1. H-phase Ti$_2$CS, neutral C$_{\mathrm{i}}$ center, 32-atom cell, μ$_i$ = μ$_i$(pure element): LDA (remark: doubtful: it includes the strain energy of another functional's geometry) E$_f$ 3.00 eV
2. CuCsO in Cmcm, no. 63, F$_{\mathrm{O}}$ center, dopant: F, 12.5%: HSE06 (remark: doubtful) computed widest DOS gap near the Fermi level E$_F$ 1.205 eV